Simulation summary

| Compound | Symmetry | System | Method | Remark | Result |
|---|---|---|---|---|---|
| amorphous In-Ga-Zn oxide (In:Ga:Zn = 1:4:1) | - | Ga atom (neighbours O at 1.87, 1.88, 1.91, 1.94 and 2.30 Å; nearest metal Zn at 2.98 Å; 2.84 Å from the defect) at interstitial H (charge +1; as a hydroxyl; nearest metals Ga at 2.3 Å, In at 2.5 Å, In at 2.5 Å, Ga at 2.6 Å and Ga at 2.8 Å) | LAK on r²SCAN geometries | such values missed their lab check; a learned potential made the glass | ⁷¹Ga quadrupolar coupling constant C_Q -18.2 MHz; η_Q 0.38 |
| monoclinic ZrO2 | P21/c | palladium replacing zirconium (Pd_Zr), charge -3, spin 1/2, about C1 symmetry, nucleus: Zr with 7 O at 2.06 to 2.32 Å, 2.93 Å from the atom with the most spin | PBEsol on HSE06 geometries | hardly checked against measurements for such a metal; the isotropic part is numerically unsure by about 3 MHz; the isotropic part lacks core polarization | isotropic hyperfine parameter a for zirconium-91 2.64 MHz |
| P-doped silica glass (PSG, atomic P/Si = 1/8, Si32P4O74 supercell) | - | reaction Si-O + CH3OH → Si-OCH3 + H-O of one molecule with one Si-O bond, one 1.63 Å bond chosen for a low-energy saddle point, first coordination shell 4 O around the attacked Si and 1 P + 1 Si around the leaving O, whose bond angle is 155° | r²SCAN+rVV10 | the glass is a bond-switching model; rough, as the saddle's unstable mode wasn't resolved | zero-point correction to E_TS, with the free gas and the empty glass as reference 0.07 eV |
| cyclo-CH(SiI3)CHCHCHCH adsorbed on the Si/Ti-terminated Ti5Si3(0001) surface | - | - | optB88-vdW//rev-vdW-DF2 | the same calculation in rev-vdW-DF2 missed its lab check on binding energies; the program warned about an electronic state; some starts fell apart, so it may be short-lived | ΔG_ads (harmonic approximation, 200 °C, 10 Pa) -0.90 eV; ΔG_ads (harmonic approximation, 300 °C, 10 Pa) -0.58 eV; ΔG_ads (harmonic approximation, 400 °C, 10 Pa) -0.26 eV |
| antipolar Pbca-ZrO2 with 6.25% of the host cations replaced by lanthanum and 6.25% by niobium | - | on a (001) polar-phase template at -2% epitaxial strain, in its own energetically favored orientation, one Zr28La2Nb2O64 quasirandom configuration | HSE06 on r²SCAN+rVV10 geometries | not checked against measurements | total energy difference with respect to the Pca2_1 ferroelectric film -29.0 meV per formula unit |
| Mo–N bond cleavage in MoO2(OH)-NHMoO2OH (a cluster model of an oxidized molybdenum nitride surface) by H3PO4 in aqueous solution | - | 1 M etchant, 3 more waters treated explicitly, bond from the metal to the incoming group forms first | LC-ωPBE-D3(BJ)/SMD//B3LYP-D4 | this method missed its lab check; includes the metal's uptake of water; the metal may hold too few waters; forms with a further bridge, which can be much lower, were left out | complexation free energy at 25 °C (reactant complex minus separated reactants) -13.4 kJ/mol; ΔG of TS1 for Mo-O bond formation at 25 °C with respect to the separate reactants -9.7 kJ/mol; Gibbs energy change at 25 °C from the separated reactants to the first intermediate (bond uncleaved, metal bearing a new group other than water) -22.5 kJ/mol; G(INT2) − G(separated reactants) at 25 °C (bond intact, new non-aqua ligand on the metal) -51.6 kJ/mol; G(product complex) − G(separated reactants) at 25 °C -82.2 kJ/mol |
| RuSi | Pm-3m | vacancy-mediated migration of lanthanum, occupying the Ru lattice site, associated with a missing Ru atom | RPBE on r²SCAN geometries | not checked against measurements | vacancy–solute binding energy, positive for attraction 0.94 eV |
| shorted capacitor of tetragonal (P42/nmc) ZrO2 (100) between RuAl(110) electrodes | - | 8 cation planes thick, clamped to the polar phase's lattice, pseudocubic indices, fourfold axis in the plane along the polar phase's long axis, CsCl-type RuAl strained to fit the film, abrupt single-domain model | PBEsol with a finer k-mesh on r²SCAN+rVV10 geometries | not checked against measurements | energy relative to the same capacitor with the film in the polar phase 28 meV per formula unit |